Calculated properties

r2SCAN molecular dynamics run on SiC in F-43m, recoiling C atom, bonded to 4 Si, 184-atom cell at 0 K, kicked about 3° off [100], 52° from pointing at a bonded neighbour, on a line that passes 0.2 Å from the C atom 4.3 Å ahead, one trajectory after a recoil of 18.8 eV finished: kinetic energy of the struck atom (at 271.61 fs) = 0.11 eV
LC-ωPBE run on near-interface Si dangling bond with two O and one Si back-bonds at SiO2 on Si(110), 1.4 Å into the amorphous SiO2 from interface 1, total charge 0, reaction: Si• + HF → Si-F + H (remark: one path at one site in one model; the released atom ends up bonded, not free; more than one step, with one saddle converged; not checked against measurements) finished: forward barrier = 0.47 eV, reverse barrier = 1.48 eV
PBEsol on HSE06 geometries run on amorphous Al2O3 capped with amorphous HfO2, mean line of the regular Hf atoms inside the amorphous HfO2 in a stack (remark: one small model of the interface; the frozen core made Hf's shifts 21% too large in test molecules) finished: standard deviation over atoms of the initial-state Hf 4f shift = 0.24 eV
ωB97M-V//r2SCAN+rVV10 run on N,N'-diisopropylformamidine adsorbed on hydroxylated α-Al2O3(0001), with 15.3 bridging OH per nm², coverage 0.73 per nm², intact (remark: not checked against measurements) finished: adsorption energy (negative if bound) = -1.06 eV
HSE06 + Boltzmann transport with a constant relaxation time run on Rh2Ga9 in P2_1/c, #14, r²SCAN geometry, b < a < c setting (remark: the same calculation in r2SCAN missed its lab check on Hall coefficients for a constant mean free path) finished: ordinary weak-field Hall coefficient at 295 K (negative if electron-like) (averaged over directions) = 2.31 ×10⁻¹⁰ m³/C
RPBE run on atomic H adsorbed on Ru(0001), with a full layer of H in fcc hollows, 0.99 adsorbates per nm² finished: shortest bond from adsorbate H to surface Ru = 1.60 Å
rev-vdW-DF2 run on bond-breaking step that turns adsorbed SiH3Cl into adsorbed SiH2Cl plus hydrogen adatom on Ni/Si-terminated NiSi(111) (remark: the saddle is mainly another motion than the bond's breaking) finished: Si-H distance in the transition state (breaking bond) = 1.50 Å, magnitude of the transition state's imaginary frequency (rigid slab) = 52 cm-1, net Bader charge on the adsorbate in the transition state = -0.02 e, zero-point correction to the forward barrier = -0.01 eV
HSE06-D3(BJ) on r2SCAN+rVV10 geometries run on a parallel bilayer of ZrS2 on GaSe in AbbA BcA stacking, sites lettered from the bottom, anions in capitals, strained to a common lattice (remark: not checked against measurements) finished: electrostatic potential step (vacuum above minus below) = -19.2 mV
rev-vdW-DF2 run on CH3Cl adsorbed on Ni-terminated δ-Ni2Si(100) (axes b < a < c) (remark: this method missed its lab check) finished: adsorption energy (negative if bound) = -0.78 eV, formation energy (against CH4(g), HCl(g) and H2(g)) = 0.07 eV
transition-state theory on r2SCAN+rVV10 run on clean (100)-oriented TiN surface, reaction Ru(PhEt)(Et-chd) → Ru(PhEt)* + Et-chd* (Ru(PhEt)(Et-chd) = (1-ethyl-1,4-cyclohexadiene)(ethylbenzene)ruthenium) at a full inhibitor layer of aniline (bound by aniline → C6H6N* + ½ H2; 4.5 per nm²), at a gas pressure of 10 Pa, in a 1.78 nm² simulation cell (remark: not checked against measurements; a structure isn't fully relaxed; a surface atom is drawn up, over an unknown barrier; from a constrained structure, not a true saddle; its electronic state is in doubt; the final products' energy is unknown; with estimated vibrations) finished: log10 of the net rate per site in s⁻¹, ignoring competing reactions (150 °C) = -66.1, log10 of the net rate per site in s⁻¹, ignoring competing reactions (250 °C) = -53.7, log10 of the net rate per site in s⁻¹, ignoring competing reactions (350 °C) = -45.3
r²SCAN run on H at an interstitial site in a-InGaZnO4, mean over O sites whose first shell is 1 Ga + 3 Zn (remark: a learned potential made the glass; not checked against measurements) finished: energy relative to the average O site (charge +1) = 0.12 eV
HSE06-D3(BJ)//r2SCAN+rVV10 run on am-HfO2 with 6.7 F per nm² of surface, ligand transfer F* + In(CH3)3 → CH3* + InF(CH3)2, which hands CH3 to a top Hf atom (originally bonded to 5 F and 1 O), A = 1.19 nm² per surface cell (remark: r2SCAN+rVV10 missed its lab check on barriers; a higher saddle may lie on the way; a lower path may exist; one patch of a glass that a learned potential made; the barrier may be largely the molecule's release from another site; the surface is metastable, as it has a lower form) finished: activation barrier (from the adsorbed state) = 0.88 eV, transition-state energy (relative to the separated reactants) = -0.31 eV, reverse barrier (from the adsorbed products) = 0.18 eV
r²SCAN run on Zn/Zr co-substituted GaN in the layered hexagonal phase, kept flat, with cation-site fractions of 16.7% and 16.7%, respectively, relaxed lattice parameters and positions (zero stress), one Ga32Zn8Zr8N48 SQS, no configurational averaging (remark: not checked against measurements) finished: lattice constant a = 3.395 Å, lattice constant c = 4.744 Å
ωB97M-V//ωB97X-D3(BJ) run on breakup of the free negative ion GaClI2⁻ into GaI2⁻ and Cl fragments (remark: not checked against measurements) finished: dissociation energy at 0 K = 2.85 eV
optB88-vdW//rev-vdW-DF2 run on conversion of Al(CH3CH(CH2)CH3)* + H* to Al* + CH3CH(CH3)CH3* over Al3Sc(111) (Al/Sc-terminated) (remark: the same calculation in rev-vdW-DF2 missed its lab check) finished: activation barrier from the separately adsorbed reactants = 2.04 eV
r2SCAN+rVV10 on rescaled rev-vdW-DF2 geometries run on Zn in place of one Si atom 1.4 Å below the Si-terminated MnP-type RhSi(011) surface, axes b < a < c (remark: the same calculation in rev-vdW-DF2 missed its lab check on pure metals) finished: substitution energy (Zn taken from solid Zn, Si returned to solid Si) = 1.64 eV, segregation energy (from the like site 4.2 Å deep, negative if this site is favored) = 0.08 eV
HSE06+rVV10 on r2SCAN+rVV10 geometries run on single cobalt adatom on suspended monolayer MoTe2 (1H polytype) without defects (remark: not checked against measurements; a trap on the path costs more to leave) finished: barrier to pass through the sheet from where it lands = 1.29 eV
r²SCAN run on (31-44) twin boundary in rhenium with the hexagonal close-packed structure (remark: not checked against measurements; may depend on the cell's size) finished: work of separation = 5.81 J/m²
r2SCAN + transition-state theory with r2SCAN vibrations run on LuSi in Cmcm, #63, at stoichiometry (remark: this method missed its lab check on diffusion in compounds; a lower path may exist) finished: Arrhenius activation energy at 300 °C of the net-transport (not tracer) diffusivity of whole formula units (along c) = 4.40 eV, log10 of the net-transport (not tracer) diffusivity of whole formula units in cm²/s at 100 °C (along c) = -59.7, log10 of the net-transport (not tracer) diffusivity of whole formula units in cm²/s at 300 °C (along c) = -39.0, log10 of the net-transport (not tracer) diffusivity of whole formula units in cm²/s at 400 °C (along c) = -33.3, prefactor of the net-transport (not tracer) diffusivity of whole formula units (along c) = 0.4 cm²/s, activation volume of the net-transport (not tracer) diffusivity of whole formula units (along c) = 1.25 atomic volumes
r²SCAN run on wurtzite GaN with substitutional Be (4.17% of cations) and substitutional O (4.17% of anions), zero stress, one Ga46Be2N46O2 special quasirandom structure (SQS), single-domain (remark: not checked against measurements) finished: piezoelectric constant e33 = 0.79 C/m², piezoelectric constant e31 = -0.28 C/m², piezoelectric constant e15 = -0.19 C/m², piezoelectric constant e31,f of a clamped film = -0.46 C/m²
HSE run on monoclinic (P21/c) HfO2 with La on 6.25% of the cation sites, Si on 3.12% of the cation sites and compensating vacancies on 1.56% of the O sites, stress-free, one quasi-random Hf29La2SiO63 cell (remark: not checked against measurements) finished: computed band gap (counting any defect levels) = 5.86 eV
DD-PBE0 on HSE06 geometries run on β-Si3N4, silicon-site titanium complexed with a vacant nitrogen site, charge -3, spin 1, on the N site with 3 Si at a mean 1.74 Å, about Cs symmetry, nucleus: Si with 4 N at 1.66 to 1.76 Å, 3.3 Å from the atom with the most spin (remark: the ground state is unsure) finished: net spin on the atom (in its Voronoi cell) = 0.005 electrons
harmonic transition-state theory on rev-vdW-DF2 run on surface reaction Mo(C6H6)2_ads → Mo(C6H6)_ads + C6H6_ads on Mo(110) with a H precoverage of 4.6 × 10¹⁴ atoms/cm², lateral cell area: 1.75 nm² (remark: this method missed its lab check on clean surfaces' barriers; a lower path, on which other bonds change too, may exist; the path may rise further; only an estimate, as no saddle converged; may be too fast, as any rise to the separated fragments isn't counted) finished: log10 of the forward rate constant in s⁻¹ (200 °C) = 0.1, log10 of the forward rate constant in s⁻¹ (300 °C) = 2.2, log10 of the forward rate constant in s⁻¹ (400 °C) = 3.7
HSE06-D3(BJ)//r2SCAN+rVV10 run on clean Si(001)-2×1, strained by −1.5% in its plane, reaction SiH2Cl2(g) → SiH2Cl* + Cl* (dissociative adsorption; the two halves go to the two atoms of one dimer) at whichever two nearby dimer atoms give the lowest path (bare Si and bare Si), 2.29 nm² cell (remark: not checked against measurements) finished: adsorption energy before reaction (negative if bound) = -0.60 eV, reaction energy (from the separated reactants to the product) = -2.48 eV
ωB97M-V//ωB97X-D3(BJ) run on gas-phase reaction SiCl(CH3)3 + C6H5OH → Si(CH3)3(OC6H5) + HCl, second reactant: a molecular model of a phenolic hydroxyl; surface modeled: an oxidised carbon mask, or a resist finished: Eckart tunneling factor at the highest transition state (100 °C) = 1, Eckart tunneling factor at the highest transition state (200 °C) = 1, Eckart tunneling factor at the highest transition state (300 °C) = 1, Eckart tunneling factor at the highest transition state (400 °C) = 1
HSE run on Si2ON2 in Cmc21, interstitial Ru (remark: a lower state may be missing; less sure for a partly filled d or f shell; the host's gap may be too narrow; this method missed its lab check) finished: transition level above valence band (+2/+1) = 1.54 eV, transition level below conduction band (+2/+1) = 5.05 eV, transition level above valence band (+1/0) = 3.51 eV, transition level below conduction band (+1/0) = 3.09 eV, transition level above valence band (0/-1) = 4.09 eV, transition level below conduction band (0/-1) = 2.51 eV
r²SCAN run on YAG (Y3Al5O12) in Ia-3d, interstitial As (remark: the guest may have taken a host atom's site; this charge state isn't settled) finished: distance from the As atom to its nearest neighbour, Al (charge -3) = 2.27 Å
r²SCAN run on AlAs, aluminum-site cobalt, total magnetic moment 2 μB for q = 0 and 3 μB for q = -1 (remark: such values missed their lab check) finished: relaxation energy (charge 0, from the geometry of charge -1) = 0.08 eV, Huang Rhys factor (charge 0, from the geometry of charge -1) = 4.1, effective phonon energy (charge 0, along the 0/-1 configuration coordinate) = 15 meV, relaxation energy (charge -1, from the geometry of charge 0) = 0.11 eV, Huang Rhys factor (charge -1, from the geometry of charge 0) = 5.2, effective phonon energy (charge -1, along the 0/-1 configuration coordinate) = 17 meV
harmonic transition-state theory on optB88-vdW//rev-vdW-DF2 run on SiCl2I* → SiClI* + Cl* on C49 TiSi2(021) (Si-terminated, a < c < b setting) (remark: the same calculation in rev-vdW-DF2 missed its lab check on barriers; the surface itself rearranges; a bond is so stretched that an adsorbate may be little more than its pieces; the barrier may be far too high, as the path may not begin at the reactant's lowest pose) finished: log10 of the forward rate constant in s⁻¹ (200 °C) = 6.9, log10 of the forward rate constant in s⁻¹ (300 °C) = 7.9, log10 of the forward rate constant in s⁻¹ (400 °C) = 8.7
CCSD(T)//PBE0-D3(BJ) run on gas-phase reaction Sb(NMe2)3 + HF → SbF(NMe2)2 + HNMe2 (remark: not checked against measurements) finished: reaction enthalpy at 298 K = -57.7 kJ/mol
ωB97M-V/SMD//B3LYP-D4 run on HF2⁻ attack on a SiH(GeH3)(SiH3)-GeH3 cluster representing SiGe with Si–Ge bond rupture in aqueous medium, 3 additional explicit water molecules, 1 M etchant, associative mechanism (remark: this method missed its lab check; the change with temperature is unreliable; ωB97M-V's barriers for Ge and SiGe are far above those from measured etch rates) finished: Gibbs energy barrier at 80 °C (largest rise from the reactants or any minimum reached first) = 104.5 kJ/mol, log10 of the Eyring rate per bond in s⁻¹ (80 °C, 1 mol/L of etchant) = -2.6
r²SCAN run on amorphous indium gallium zinc oxide with an atomic ratio of In:Ga:Zn = 3:1:1, O atom (bonded to 3 In; 2.97 Å from the defect) at an O vacancy holding two H (charge 0; as two H on metals; the missing O was bonded to 3 In and 1 Ga; nearest metals Ga at 1.8 Å, In at 2.3 Å, In at 2.7 Å, In at 2.7 Å and In at 3.4 Å) (remark: not checked against measurements; a learned potential made the glass; with the core hole its sign may differ) finished: initial-state O 1s binding-energy shift (relative to its element's mean in the defect-free film) = -0.56 eV, initial-state O 1s binding-energy shift (relative to the same atom without the defect) = -0.12 eV